DFT results

## ordered Y₂Hf₀.₅Zr₀.₅N₃ (C2/m), -3.6% biaxial strain parallel to (001)
GGA-PBEsol results
density of states within about 0.4 eV of the Fermi level: 0.183 states/eV per atom
energy relative to the unstrained cell: 50.12 meV/atom
mean in-plane stress, positive in tension: -17.70 GPa

## SiC (Ama2)
rSCAN results
density of states within about 0.4 eV of the Fermi level: 0.153 states/eV per atom

## Mo₂RuIr₅Al₄ (I4/mmm)
HSE06 hybrid DFT results
density of states within about 0.4 eV of the Fermi level: 0.206 states/eV per atom

## VFe5 (P2/m)
GGA-PBEsol results
remark: doubtful
density of states within about 0.4 eV of the Fermi level: 0.777 states/eV per atom
spin polarisation near the Fermi level: 14.30 %
highest zone-centre vibration of the computed cell: 324.9 cm⁻¹
largest spin moment on one atom: 2.343 μB

## WZnAl₂ (Fmmm)
HSE12s results
density of states within about 0.4 eV of the Fermi level: 0.057 states/eV per atom

## TaNb₂Si₂ (P4/mbm)
r2SCAN meta-GGA results
density of states within about 0.4 eV of the Fermi level: 0.505 states/eV per atom
highest zone-centre vibration of the computed cell: 477.6 cm⁻¹

## TiMo3S4Te4 (P3m1), +1% uniaxial strain along [11-20]
OFR2 results
density of states within about 0.4 eV of the Fermi level: 0.342 states/eV per atom

## Ca4La3YZn4 (Cm)
DFT-LDA results
density of states within about 0.4 eV of the Fermi level: 1.027 states/eV per atom

## Sb₄Al₃PAs₆ (R3m)
r2SCAN meta-GGA results
density of states within about 0.4 eV of the Fermi level: 0.115 states/eV per atom

## PdIn (R3̄m)
r2SCAN meta-GGA results
density of states within about 0.4 eV of the Fermi level: 0.324 states/eV per atom

## HfSSe (P3m1)
AM05 results
density of states within about 0.4 eV of the Fermi level: 0.262 states/eV per atom

## Nb₂CN (Amm2)
SOGGA results
density of states within about 0.4 eV of the Fermi level: 0.382 states/eV per atom

## KTiF₂BrCl (I4/mmm)
GGA-PBEsol results
density of states within about 0.4 eV of the Fermi level: 0.401 states/eV per atom
spin polarisation near the Fermi level: 96.12 %
shear modulus (Hill average): 22.79 GPa
Young's modulus (Hill average): 59.14 GPa
highest zone-centre vibration of the computed cell: 479.6 cm⁻¹
largest spin moment on one atom: 0.774 μB

## SrCdCu₄O₆ (Pmm2)
GGA-PBEsol results
density of states within about 0.4 eV of the Fermi level: 0.295 states/eV per atom
shear modulus (Hill average): 28.29 GPa
Young's modulus (Hill average): 76.11 GPa
highest zone-centre vibration of the computed cell: 611.2 cm⁻¹
Poisson's ratio (Hill average): 0.345
longitudinal speed of sound in a polycrystal: 4.423 km/s

## Ti₃Zn₆Si₂Ge (C2/m)
r2SCAN meta-GGA results
density of states within about 0.4 eV of the Fermi level: 0.321 states/eV per atom
highest zone-centre vibration of the computed cell: 343.1 cm⁻¹
energy of mixing from TiZn2Si and TiZn2Ge in the P4/mmm structure: 1.301 meV/atom

## CaMnRhAsP (Imm2)
HSE06 hybrid DFT results
density of states within about 0.4 eV of the Fermi level: 0.302 states/eV per atom
highest zone-centre vibration of the computed cell: 438.1 cm⁻¹

## Co₅Ge (Amm2)
r2SCAN meta-GGA results
density of states within about 0.4 eV of the Fermi level: 0.916 states/eV per atom
spin polarisation near the Fermi level: -70.76 %
highest zone-centre vibration of the computed cell: 297.0 cm⁻¹
largest spin moment on one atom: 1.839 μB

## ordered In₂.₅Ga₀.₅S₄ (I4̄), under 2 GPa
GGA-PBEsol results
density of states within about 0.4 eV of the Fermi level: 0.229 states/eV per atom

## Ag₅F₄Br (I4/m)
DFT-LDA results
density of states within about 0.4 eV of the Fermi level: 0.243 states/eV per atom

## WTi₃SSe₇ (P3m1)
rVV10 results
density of states within about 0.4 eV of the Fermi level: 0.436 states/eV per atom
shear modulus (Hill average): 18.57 GPa
Young's modulus (Hill average): 48.59 GPa
elastic constant C11: 129.9 GPa
elastic constant C12: 43.11 GPa
elastic constant C13: 15.73 GPa

## Pb₃Sn₂HgTe₆ (C2/m)
GGA-PBEsol results
density of states within about 0.4 eV of the Fermi level: 0.276 states/eV per atom
shear modulus (Hill average): 18.75 GPa
Young's modulus (Hill average): 49.59 GPa
Poisson's ratio (Hill average): 0.322
longitudinal speed of sound in a polycrystal: 2.985 km/s
transverse speed of sound in a polycrystal: 1.529 km/s

## InGa₅NPBi₄ (Pmm2), using the InGa₅NPSb₄ cell parameters
r²SCAN+D3(BJ) results
density of states within about 0.4 eV of the Fermi level: 0.100 states/eV per atom

## Cu₃ZnO₄ (P4̄3m)
PBEsol+SOC results
density of states within about 0.4 eV of the Fermi level: 0.936 states/eV per atom

## Ti6Nb2MoNi3 (Cmmm)
HISS results
density of states within about 0.4 eV of the Fermi level: 0.687 states/eV per atom